Calculated properties

TiV3Mo2Ru2N4 in C2, No. 5
functional: LDA
remark: doubtful: it includes the strain energy of another functional's geometry
mixing enthalpy with respect to Imm2 Ti2MoRuN2 and Imm2 V2MoRuN2: 5.573 meV/atom